Compound & Space group & System & Theory & Electron affinity [eV] \\
\hline
Bi2O2Se & I4/mmm & (101) surface, 7.4 Å film & PBE & 2.93 \\
MoO4W & Cm & two-dimensional crystal, 3-layer-thick film & r2SCAN+D3(BJ) & 5.50 \\
AlAsIn2P2(11-20) surface & P3m1 & 4.2 Å thick layer & r2SCAN+D3(BJ) & 3.58 \\
BeMgO2(11-20) surface & P3m1 & 9.1 Å thick layer & PBEsol & 1.92 \\